| crystal | space group | case | theory | average DOS within approximately ±0.2 eV of the Fermi level [states/eV per atom] |
|---|---|---|---|---|
| Ti2TaC | P63/mmc, no. 194 | at 20 GPa | HSE03 | 0.652 |